[r2SCAN+rVV10] ZnIn2S4 [R3m]: bulk modulus divided by modulus of rigidity = 2.53, longitudinal sound velocity = 4.25 km s⁻¹, shear sound velocity = 2.16 km s⁻¹, average elastic wave velocity v_m = 2.42 km s⁻¹, Debye temperature θ_D = 255 K, glass limit of κ_lat = 0.59 W/m-K
[r2SCAN+rVV10] PtCaBr5 [C2/c]: ε′(633 nm) = 4.2, imaginary part of the dielectric function at 633 nm = 0.96
[r²SCAN] HfZrCu2 [P4/mmm]: zz component of the Hf electric-field-gradient tensor in its principal axis system = 3.94 ×10²¹ V/m², EFG asymmetry parameter η at the Hf site = 0.00, Hf quadrupolar coupling magnitude = 321 MHz, highest zero-field quadrupole resonance frequency of the Hf nuclei = 68.8 MHz, zz component of the Zr electric-field-gradient tensor in its principal axis system = -2.14 ×10²¹ V/m², EFG asymmetry parameter η at the Zr site = 0.00
[r2SCAN+rVV10] CrAuBaTe3 [P21/m]: Cr–Te nearest-neighbor distance = 2.73 Å, Au–Te nearest-neighbor distance = 2.78 Å, Ba–Te nearest-neighbor distance = 3.48 Å
[r2SCAN+rVV10] Rb3CeU2S6 [C2/m]: volume per atom = 28.9 A^3/atom
[r²SCAN] Ga4Sn [I4/mmm]: ρλ product along the least favorable axis = 14.2 ×10⁻¹⁶ Ω m²
[r2SCAN+rVV10] BiSnAg2 [Pbcm]: unscreened intraband plasma energy = 5.78 eV, lowest principal unscreened plasma frequency = 5.47 eV, first (lowest) plasmon energy = 11.40 eV, plasmonic quality factor −ε_1/ε_2 at 633 nm = 1.3, solar absorptivity of the opaque material = 20 %, visible light transmittance of a 10 nm film = 23 %
[r2SCAN+rVV10] Zn3Ba4 [I4/mmm]: ħω_p = 2.71 eV, root-mean-square Fermi velocity = 4.16 ×10⁵ m/s, bulk resistivity × electron mean free path = 29.2 ×10⁻¹⁶ Ω m², minimum plasma frequency = 1.91 eV, maximum plasma frequency = 3.04 eV, resistivity scaling figure of merit ρλ for the best axis = 23.2 ×10⁻¹⁶ Ω m²
[r2SCAN+U] Co2BaO4 [Pmmn]: hole effective mass along the a axis = 2.8 m_0, hole effective mass along c = 3.5 m_0, hole effective mass along [010] = 3.8 m_0
[r²SCAN] In4AgF12 [I4/mmm]: volume-specific absorption cross-section σ_abs/V of a small sphere in H₂O (400–700 nm) = 1.7 μm²/μm³, volume-specific absorption cross-section σ_abs/V of a small sphere in H₂O (700–1350 nm) = 37 μm²/μm³
[r²SCAN] Sr3Ag8 [Immm]: ρλ product along the least favorable axis = 28.1 ×10⁻¹⁶ Ω m²
[r²SCAN] Y8BSe4S3 [R-3m]: rigidity modulus = 55.8 GPa, modulus of elasticity = 137 GPa, Poisson's ratio = 0.23, crystal density = 5.24 g cm⁻³, hydrostatic bulk modulus = 85.7 GPa, elastic anisotropy index Aᵁ = 0.64